Calculated properties

formula  space group  case  theory  result
ordered LiTa0.5Nb0.5O3  R-3, no. 148  +2.25% [11-20]/[1-100] shear strain  DFT-PBE  strain energy Es 1.839 meV per atom; τ 2.407 GPa
KSrHfBiO6  F-43m, no. 216  biaxially strained by +2.25% in the (001) plane  DFT-PBEsol  strain energy Es 14.45 meV per atom; mean biaxial stress (tension positive) 7.137 GPa